Q: What does r2SCAN+rVV10 give for C6H9BBr3P (P21/c)?
A: The effective hole mass along a direction 4° from the a axis is 5.9 m₀, the hole effective mass along the b axis is 6.5 m₀ and the hole effective mass at 4° from the normal to the ab plane is 11 m₀.

Task: estimate the r2SCAN+SOC result for Au1 Sc1 Sr1 Te3 (Cmcm).
Answer: valence-band spin splitting Δv 0.00 meV, VB spin-splitting coefficient α 0.00 eV Å, spin-orbit-induced spin splitting in the conduction band 0.00 meV and spin-splitting strength α in the conduction band 0.00 eV Å

Q: What does r²SCAN give for Ag1 Sc1 Zn4 (F-43m)?
A: The DOS at the Fermi level is 0.55 per eV per atom.

Task: estimate the r²SCAN result for Al5 Ba4 Ge1 Sr1 (P-6m2) (remark: metallic, and in good metals electrons carry most of the heat).
Answer: K/G 1.56, longitudinal wave velocity 3.88 km s⁻¹, vt 2.28 km s⁻¹, mean acoustic wave velocity 2.53 km s⁻¹, Debye characteristic temperature 240 K and minimum lattice thermal conductivity κ_min 0.48 W m-1 K-1

Q: What does r²SCAN give for FePt6Zn (P4/mmm)?
A: The DOS at the Fermi level is 0.77 per eV per atom.

Task: estimate the r2SCAN+U result for K2Sr2PuO6 (C2/m).
Answer: NN Pu–O separation 2.06 angstrom, NN Sr–O separation 2.48 angstrom and NN K–O separation 2.75 angstrom

Q: What does r²SCAN give for Mg3 Pd2 Sn3 (Cmcm)?
A: The average volume of magnesium atoms by Bader partitioning is 7.3 Å3, the average volume of palladium atoms by Bader partitioning is 28.4 Å3 and the average volume of tin atoms by Bader partitioning is 30.4 Å3.

Q: What does r²SCAN give for Be4 Li1 Pt1 (F-43m)?
A: The electron population outside the atomic regions per formula unit is 3.20.

Task: estimate the r2SCAN+rVV10 result for Cs3K2AgCl6 (C2/m).
Answer: electron effective mass along a direction 5° from [100] 0.44 m₀, electron effective mass along b 0.45 m₀ and electron effective mass at 5° from the normal to the ab plane 0.47 m₀

Q: What does r²SCAN give for Sc8RuGa2 (C2/m)?
A: The formation energy is -0.40 eV per atom.

Q: What does r²SCAN give for Hf1 Rh1 Sc2 (Cmcm)?
A: The free-carrier plasma energy without interband screening is 2.86 eV, the minimum principal-axis bare plasma energy ħω_p,min is 1.81 eV, the lowest volume plasmon energy Ep is 13.63 eV, the −ε1/ε2 at 633 nm is 0.02, the solar absorptivity of the opaque material is 44 % and the T_lum (film thickness 10 nm) is 26 %.

Task: estimate the HSE result for RbPbBiBr6 (P-31c).
Answer: calculated minimum direct energy gap 3.87 eV, calculated band gap with SOC 2.96 eV and calculated lowest direct bandgap including spin-orbit interaction 2.98 eV

Q: What does r²SCAN give for Co3 La8 (R-3)?
A: The principal component of the electric field gradient at the cobalt site is -4.94 ×10²¹ V/m², the (Vxx − Vyy)/Vzz at the Co site is 0.69, the modulus of the cobalt nuclear quadrupole coupling e²Qq/h is 50.1 MHz and the highest-frequency Co NQR line is 10.2 MHz.

Task: estimate the r2SCAN+rVV10 result for CsH3PO3F (P21/c).
Answer: formation energy -1.81 eV per atom

Task: estimate the r2SCAN+rVV10 result for BiSn3S6 (P21/m).
Answer: density of states at the Fermi level with spin-orbit coupling 0.24 per eV per atom

Q: What does r²SCAN give for La2 N4 Pu1 (Pbam)?
A: The mean Bader charge on lanthanum atoms is 1.88 e, the mean Bader charge on plutonium atoms is 2.19 e and the mean Bader charge on nitrogen atoms is -1.49 e.

Q: What does r2SCAN+rVV10 shifted to the HSE06 gap give for Ba2 Ga1 Li1 Se4 (P21/m)?
A: The optical absorption edge at 1 μm⁻¹ (direct transitions only) is 3.03 eV, the calculated absorption edge offset above Eg is 0.43 eV, the optical absorption edge at 10 μm⁻¹ (direct transitions only) is 3.62 eV, the direct optical absorption coefficient α at λ = 589 nm is 0.00 per μm and the ideal solar cell efficiency η (thickness L = 0.5 μm, direct absorption) is 3.5 %.

Q: What does r²SCAN give for La2 Pd1 Rh1 Zn1 (P21/m)?
A: The mean Bader charge on lanthanum atoms is 1.32 e, the mean Bader charge on rhodium atoms is -1.25 e, the mean Bader charge on palladium atoms is -1.33 e and the mean Bader charge on zinc atoms is -0.07 e.

Task: estimate the r²SCAN result for Nb1 Sc5 (Cmmm).
Answer: mean-field transition temperature TMF 25 K and asymptotic Curie temperature -26 K

Task: estimate the r²SCAN result for Cu1 Pt6 Rh1 (C2/m).
Answer: principal component of the electric field gradient at the rhodium site 0.95 ×10²¹ V/m², (Vxx − Vyy)/Vzz at the Rh site 0.93, principal component of the electric field gradient at the copper site 0.41 ×10²¹ V/m², (Vxx − Vyy)/Vzz at the Cu site 0.82, modulus of the copper nuclear quadrupole coupling e²Qq/h 2.17 MHz and highest-frequency Cu NQR line 1.20 MHz

Q: What does r²SCAN give for Ca1 Ge1 O4 Zn1 (Cmcm)?
A: The 3d-projected electron count per Zn site in the occupied bands is 9.9, the centre of gravity of the occupied Zn 3d states with respect to the top of the valence band is -4.38 eV, the 4s-projected electron count per Ge site in the occupied bands is 0.5, the centre of gravity of the occupied Ge 4s states with respect to the top of the valence band is -6.75 eV, the 4p-projected electron count per Ge site in the occupied bands is 1.0 and the centre of gravity of the occupied Ge 4p states with respect to the top of the valence band is -3.79 eV.

Q: What does r²SCAN give for Ca2Au5Zn12 (R-3m)?
A: The average volume of calcium atoms by Bader partitioning is 14.2 Å3, the average volume of gold atoms by Bader partitioning is 20.9 Å3 and the average volume of zinc atoms by Bader partitioning is 16.0 Å3.

Task: estimate the r²SCAN result for Ca4Ni13C4 (Cmmm).
Answer: average volume of calcium atoms by Bader partitioning 12.1 Å3, average volume of nickel atoms by Bader partitioning 13.8 Å3 and average volume of carbon atoms by Bader partitioning 10.0 Å3

Task: estimate the r2SCAN+rVV10 result for Bi1 In1 Pb2 S5 (Cmc21).
Answer: NN In–S separation 2.41 angstrom, NN Bi–S separation 2.67 angstrom and NN Pb–S separation 2.86 angstrom